Computed values

Compound, Symmetry, System, Functional, Remark, Average Bi nearest-neighbor distance [Å]
Fe3CuBi2Sb2Te4, P1, 2/2 superlattice, DFT (r2SCAN), not the ground state, 2.684